{"compound": "L10 NiFe", "space_group": "P4/mmm, No. 123", "system": "Pd substituting for Fe, 6.25% Pd", "method": "PBEsol", "density of states within about 0.4 eV of the Fermi level [states/eV per atom]": 0.839, "spin polarisation near the Fermi level [%]": -30.90, "net spin moment of the cell [μB]": 49.19, "largest spin moment on one atom [μB]": 2.653}
{"compound": "Cu1 Sb3 Ti5", "space_group": "P63/mcm, No. 193", "system": "Mo substituting for Ti (8-fold site), 1 in 20", "method": "r²SCAN", "density of states within about 0.4 eV of the Fermi level [states/eV per atom]": 0.659}
{"compound": "Sc4SiTe3", "space_group": "P2/c", "method": "TM", "density of states within about 0.4 eV of the Fermi level [states/eV per atom]": 0.450}
{"compound": "Ir2 O7 Sc2", "space_group": "Fd-3m, No. 227", "system": "Bi substituting for Ir, 1 in 8", "method": "HSE06", "density of states within about 0.4 eV of the Fermi level [states/eV per atom]": 0.109}
{"compound": "Ag3 Au1 Zn1", "space_group": "Cm, No. 8", "method": "HSE06", "remark": "doubtful: the k-mesh, or the interpolation on it, may be too coarse", "density of states within about 0.4 eV of the Fermi level [states/eV per atom]": 0.242}
{"compound": "Ag1 C2 Nb4 Sn1", "space_group": "P-6m2, No. 187", "system": "neutral Ag vacancy, 32-atom cell", "method": "HSE06", "density of states within about 0.4 eV of the Fermi level [states/eV per atom]": 0.436}
{"compound": "Hf2 Mo1 Pt1 Si2", "space_group": "Pmn21, No. 31", "method": "HSE06", "density of states within about 0.4 eV of the Fermi level [states/eV per atom]": 0.406}
{"compound": "Al1 Ce3 N1", "space_group": "Pm-3m, No. 221", "method": "MGGAC", "density of states within about 0.4 eV of the Fermi level [states/eV per atom]": 0.834, "spin polarisation near the Fermi level [%]": 41.81, "largest spin moment on one atom [μB]": 0.932}
{"compound": "O1 Pb2 Sn1 Sr1", "space_group": "P4/mmm, No. 123", "method": "PBEsol", "density of states within about 0.4 eV of the Fermi level [states/eV per atom]": 0.256, "shear modulus (Hill average) [GPa]": 31.11, "Young's modulus (Hill average) [GPa]": 79.07, "highest zone-centre vibration of the computed cell [cm⁻¹]": 338.0, "Poisson's ratio (Hill average)": 0.271, "longitudinal speed of sound in a polycrystal [km/s]": 3.419}
{"compound": "Ti8C5", "space_group": "R-3m", "system": "Zn substituting for Ti (3-fold site), 1 in 16", "method": "HSE12", "density of states within about 0.4 eV of the Fermi level [states/eV per atom]": 0.309}
{"compound": "Al2 Cr1 Ga1", "space_group": "I4/mmm, No. 139", "system": "neutral Ga on the Cr site, 32-atom cell", "method": "r²SCAN", "density of states within about 0.4 eV of the Fermi level [states/eV per atom]": 0.318, "spin polarisation near the Fermi level [%]": 3.56, "net spin moment of the cell [μB]": 3.53, "largest spin moment on one atom [μB]": 2.864}
{"compound": "CdO", "space_group": "Fm-3m", "method": "AM05", "density of states within about 0.4 eV of the Fermi level [states/eV per atom]": 0.306}
{"compound": "Ni1 Rh5 S8", "space_group": "I-4m2, No. 119", "system": "neutral Rh vacancy (4-fold site), 28-atom cell", "method": "rSCAN", "density of states within about 0.4 eV of the Fermi level [states/eV per atom]": 0.650}
{"compound": "ScRhGe", "space_group": "Pnma", "method": "vdW-DF3-opt2", "density of states within about 0.4 eV of the Fermi level [states/eV per atom]": 0.499}
{"compound": "Al3 Ni1 Pt2", "space_group": "R3m, No. 160", "system": "neutral Al self-interstitial, 24-atom cell", "method": "HSE06", "density of states within about 0.4 eV of the Fermi level [states/eV per atom]": 0.294}
{"compound": "Zr6V5BiC2", "space_group": "R3m", "system": "middle pair", "method": "optB88-vdW", "remark": "doubtful: the cells may differ in a second way, such as a distortion that only some of them made, so their differences needn't come from the stated change", "density of states within about 0.4 eV of the Fermi level [states/eV per atom]": 1.112}
{"compound": "In3 Pt2", "space_group": "P-3m1, No. 164", "system": "Y substituting for In (11-fold site), 1 in 18", "method": "r²SCAN", "density of states within about 0.4 eV of the Fermi level [states/eV per atom]": 0.247}
{"compound": "Ge2 Hf1 Rh3", "space_group": "P63/mmc, No. 194", "system": "neutral Rh vacancy (14-fold site), 36-atom cell", "method": "HSE06", "density of states within about 0.4 eV of the Fermi level [states/eV per atom]": 0.309}
{"compound": "V15Al", "space_group": "Pm-3m", "system": "neutral V vacancy (site 1 of 4), 32-atom cell", "method": "LDA", "density of states within about 0.4 eV of the Fermi level [states/eV per atom]": 1.448}
{"compound": "PdAu2Cu2Zn2", "space_group": "C2/m", "method": "LDA", "density of states within about 0.4 eV of the Fermi level [states/eV per atom]": 0.298}
{"compound": "Ag1 Ga1 Pt2", "space_group": "P4/mmm, No. 123", "system": "Al substituting for Ga, 1 in 8", "method": "PBEsol", "density of states within about 0.4 eV of the Fermi level [states/eV per atom]": 0.255}
{"compound": "Ag1 Al6 Cu3", "space_group": "P3m1, No. 156", "system": "Pb substituting for Al (site 2 of 6), 1 in 18", "method": "TM", "density of states within about 0.4 eV of the Fermi level [states/eV per atom]": 0.307}
{"compound": "Mg2Mo3O8", "space_group": "P63mc", "system": "Ge substituting for O (next to 2 Mg and 2 Mo), 1 in 16", "method": "PBEsol", "remark": "doubtful: the cell's symmetry or starting geometry may have kept it from a lower structure", "density of states within about 0.4 eV of the Fermi level [states/eV per atom]": 0.263}
{"compound": "Cu4 Sc3 Y1", "space_group": "P4/mmm, No. 123", "system": "neutral Sc vacancy (site 2 of 3), 32-atom cell", "method": "PBEsol", "density of states within about 0.4 eV of the Fermi level [states/eV per atom]": 0.769}